Calculated properties

At the r2SCAN level, Ge1 Mg2 O4 [Fd-3m] (biaxial ε_∥ = -2%, (001) plane) shows an E_strain of 8.416 meV/atom and a half-trace of the in-plane stress tensor (compression negative) of -6.941 GPa.